Computed values

VTi$_2$WC$_4$ in P-1, substitutional Mo impurity at the W site ($\mathrm{Mo_{W}}$), 1 out of 4; HSE06 (remark: doubtful: it includes the strain energy of another functional's geometry); substitution energy E$_{sub}$: -0.01 eV